cubic O3Y2, nitrogen–silicon complex (N_O–Si_Y), charge +3, spin 1/2, on the Y site with 6 O at a mean 2.28 Å, about C1 symmetry, nucleus: O with 4 Y at 2.22 to 2.35 Å, 3.12 Å from the atom with the most spin by r2SCAN on HSE06 geometries (remark: in a test radical the isotropic part was over 25% off the all-electron value) → Fermi contact hyperfine coupling a_iso of ¹⁷O -2.02 MHz, A_dip(¹⁷O) (A∥ = A_iso + 2A_dip) -1.57 MHz
the aqueous reaction SiH2(NH2)(SiH3) + H2O → SiH2(OH)(NH2) + SiH4, undissociated molecules at 1 mol/L in pure water, no explicit solvent by ωB97M-V/SMD//B3LYP-D4 (remark: checked against only a few measurements) → Gibbs free energy of reaction at 25 °C -116.6 kJ/mol, ΔrE (electronic) -100.7 kJ/mol
amorphous In-Ga-O with In:Ga = 1:5, O atom (bonded to 1 In and 2 Ga; 3.15 Å from the defect) at an O vacancy holding one H (charge +1; as H on metal; the missing O was bonded to 1 In and 2 Ga; nearest metals Ga at 1.9 Å, Ga at 2.1 Å, In at 2.2 Å, Ga at 3.6 Å and Ga at 3.6 Å) by r2SCAN (remark: not checked against measurements; a learned potential made the glass; without the cell's charged background, about 0.2 eV higher per unit of positive charge; with the core hole its sign may differ) → initial-state O 1s core-level shift (CLS) from the mean O binding energy in the defect-free film -0.75 eV, O 1s BE shift (initial state only, same atom, defective minus pristine) -0.01 eV
ordered Mg0.5Zn0.5Se (P-4m2, No. 115), fluorine atom occupying a selenium lattice site, an ordered alloy by r2SCAN+rVV10 with HSE06 band edges (remark: the host's gap may be too narrow; this method missed its lab check) → trap level Et − Ev (-1/+1) 2.40 eV, trap depth Ec − Et (-1/+1) 0.55 eV